crystal; symmetry; method; remark; magnetic moment per atom [μB per atom]
Zn4SiO6; I-42d; HSE06; -; 0.00
Ti6ReN4; I4/mmm; PBEsol; -; 0.00
InPbBi; #186; r²SCAN+rVV10; -; 0.00
Y2Ge3; Immm; r2SCAN; -; 0.00
Ge17Se3; #51; HSE06; -; 0.00
ZnSc8Hf6N15; #166; r2SCAN; -; 0.00
MgTi3N4; #139; r2SCAN; -; 0.00
Ni5GeO4(BO3)2; Pnma; r²SCAN+U; -; 0.00
skutterudite EuFe4P12; -; r2SCAN; -; 0.31
CuNiSe2; #164; r2SCAN; -; 0.27
MgVO2; #99; r²SCAN+U; -; 0.00
Bi2Ge4Se7; #166; r²SCAN+D4; -; 0.00
Cs4KNiO4; #14; r²SCAN+U; the magnetic order is undecided; 0.00
MnCu7; #225; r2SCAN; -; 0.00
In5As3S3; #25; r²SCAN+rVV10; -; 0.00
LuTe3; Cmcm; rev-vdW-DF2; -; 0.00
Tc2OsN; #187; r2SCAN; -; 0.00
Sc3HfN4; #139; r2SCAN; -; 0.00
Pa2Si2O9; Pmmn; r2SCAN; -; 0.00
NaPrCd2S4; #164; r2SCAN; 4f moments left out; 0.00
iseite (Mn2Mo3O8); -; r²SCAN+U; -; 0.00
Nb4NiGe; #97; r2SCAN; -; 0.00
KHI2; #31; r²SCANh; -; 0.00
TaReO6; #1; r²SCAN+rVV10; -; 0.00